First-principles data

Within r2SCAN+rVV10, In_3 cluster on α-cristobalite SiO2(101) with 4.9 single silanols per nm² (adsorbed without reacting with the surface) (remark: this method missed its lab check; may include a change of the surface itself) is found to have an energy of the heaped or upright form less the flat-lying form of 0.07 eV.

Within optB88-vdW//rev-vdW-DF2, the BH2 adsorbate on Ir(111) (remark: the same calculation in rev-vdW-DF2 missed its lab check) is found to have a formation energy w.r.t. BH3(g) + H2(g) of -2.03 eV.

Within HSE06 on r2SCAN geometries, a Ga atom (bonded to 5 O; 3.04 Å from the defect) at an O vacancy holding two H (charge 0; as two H on metals; the missing O was bonded to 1 In and 2 Ga; nearest metals Ga at 2.1 Å, Ga at 2.4 Å, In at 2.5 Å, Ga at 2.9 Å and Ga at 3.3 Å) in amorphous multicomponent oxide with In, Ga and Zn cations in a mole ratio of 1:4:1 (remark: such values missed their lab check; a learned potential made the glass) is found to have a ⁷¹Ga QCC (C_Q) of -21.9 MHz.

Within ωB97M-V//r2SCAN+rVV10, tetrakis(dimethylamido)hafnium adsorbed on a full inhibitor layer of bis(dimethylamino)dimethylsilane (bound by SiMe2(NMe2)2 + H* → SiC4H12N* + C2H7N; 2.0 per nm²) on (0001) surface of β-Si3N4 with 6.0 OH and 6.0 NH groups per square nanometre (slab cell with a surface area of 1.50 nm²) (remark: not checked against measurements; the slab has a lower form) is found to have an adsorption energy of the intact molecule, negative when bound of -0.64 eV.

Within DFT (PBEsol), a 3-atom Rh cluster on bare RuAl(110) (lowest heaped or upright form) (remark: the heaped form may be barely stable, or a saddle) is found to have a minimum Rh-Rh interatomic distance in the cluster of 2.37 Å, a shortest bond length to surface Al of 2.39 Å, a cluster charge by Bader (QTAIM) partitioning of -0.92 e, a total Hirshfeld spin moment of the cluster of 0.9 μ_B and a cluster/support interaction energy with the isolated cluster kept at its adsorbed geometry (positive for attraction) of 8.08 eV.

The reaction RuO4 → RuO3* + O* at a full inhibitor layer of HCOOH (bound by HCOOH → CHO2* + ½ H2; 7.6 per nm²) on bare Ru(0001) slab (slab cell with a surface area of 1.57 nm²) was studied in r2SCAN+rVV10 (remark: not checked against measurements; other bonds change too; the top may be a constrained point on the way into the layer), where its ETS relative to the separated reactants equals -0.55 eV and its increase in TS energy caused by the inhibitor, relative to the uninhibited surface, each at its best site equals 4.71 eV.

Within ωB97X-D3(BJ), gaseous Ga(SH)⁺ (doublet, cation of: (sulfanyl)gallium) is found to have a Ga Hirshfeld charge of 0.81 e, a Hirshfeld charge on the SH ligand of 0.19 e, a Hirshfeld atomic spin population of gallium of 0.58 and a Hirshfeld spin population on the sulfanyl ligand of 0.42.

an Re atom occupying an Ta site in amorphous Ta4N5 (averaged over the different sites) was studied in PBEsol on r2SCAN geometries (remark: not checked against measurements; a learned potential made the glass), where its energy of substitution with Re and Ta chemical potentials taken from the bulk elements equals 2.55 eV.

Zinc in an interstitial position (Zn(i)) in indium nitride (with Δμ_Zn = -0.03 eV relative to the elemental phase) was studied in r2SCAN with HSE06 band edges (remark: an unsure finite-size correction; a lower state may be missing; not checked against measurements), where its charge-state +2 formation energy (EF at the VB maximum) equals -0.30 eV and its formation energy with the Fermi level at midgap equals 0.38 eV.

A surface Nb atom (bonded to 10 Nb; level with the surface's top heavy atom; one of 16 alike) of Nb(110) (clean surface) was studied in RPBE ΔSCF on r2SCAN+rVV10 geometries (remark: its lab check passed, but had no case like this), where its Fermi-referenced Nb 3d5/2 XPS binding energy calibrated to a single measured peak equals 202.56 eV and its EB(Nb 3d5/2) − EB(substrate Nb 3d5/2) equals 0.29 eV.

Within RPBE//r2SCAN+rVV10, the reaction H2O(g) → O(surface) + H2(g) on Al(110) slab, initially bare, with O surface coverage of 26.7 atoms per square nanometre (A = 0.90 nm² per surface cell) (remark: r2SCAN+rVV10 missed its lab check; a rebuilt layer, which a real surface needn't reach) is found to have a mean reaction energy between zero coverage and this coverage of -2.06 eV.

Within DLPNO-CCSD(T)/CBS//B3LYP-D4 plus ωB97M-V/SMD solvation, the aqueous reaction HBr + W(O)2(OH)(OW(O)2(OH)) → W(O)2Br(OH) + W(O)2(OH)2 (undissociated molecules at 1 mol/L in pure water, no explicit solvent) (remark: checked against only a few measurements) is found to have a reaction free energy at 25 °C of -0.4 kJ/mol.

Within ωB97M(2)//PBE0-D3(BJ), the gas-phase reaction ZrCl3(NHEt) → ZrCl3(NH2) + C2H4 (remark: not checked against measurements) is found to have a ΔH(298 K) of reaction of 79.0 kJ/mol.

Within hybrid DFT (HSE06), boron in an interstitial position (B(i)) in cubic yttrium oxide (Δμi = 0 for all elements, relative to the elemental phases) (remark: a lower state may be missing; not checked against measurements) is found to have a formation energy with the Fermi level at midgap of -0.45 eV, a defect charge state q (EF at midgap) of 3 e, a charge-state +3 formation energy (EF at the VB maximum) of -8.93 eV, a charge-state +1 formation energy (EF at the VB maximum) of -0.94 eV, a charge-state 0 formation energy (EF at the VB maximum) of 3.68 eV and a charge-state -1 formation energy (EF at the VB maximum) of 8.61 eV.

Within ωB97M-V//ωB97X-D3(BJ), gaseous AuBr (name: gold monobromide) is found to have an Au 6s character of the added electron's orbital in the geometry-optimised anion of 64 %, a Br 4p character of the added electron's orbital in the geometry-optimised anion of 20 %, a fraction of the excess-electron orbital not spanned by the occupied free-atom shells at the anion equilibrium geometry of 9 % and an RMS radius of the excess-electron orbital in the relaxed anion of 2.2 Å.

A Ga atom (bonded to 4 O; 3.39 Å from the defect) at interstitial H (charge -1; as H on metal; nearest metals Zn at 1.6 Å, Zn at 1.6 Å, In at 2.7 Å, Zn at 3.1 Å and Zn at 3.2 Å) in amorphous multicomponent oxide with In, Ga and Zn cations in a mole ratio of 1:3:6 was studied in DFT (r2SCAN) (remark: such values missed their lab check; a learned potential made the glass; usually not the lowest form at this charge; includes a lasting rearrangement of the glass), where its ⁷¹Ga QCC (C_Q) equals 8.8 MHz and its electric field gradient asymmetry parameter equals 0.68.